First-principles data

Calculations on Na4PaPu3S8 (R-3m) with r²SCAN yield a mean Bader charge (Na) of 0.87 e, a mean Bader charge (Pa) of 2.19 e, a mean Bader charge (Pu) of 1.72 e and a mean Bader charge (S) of -1.35 e.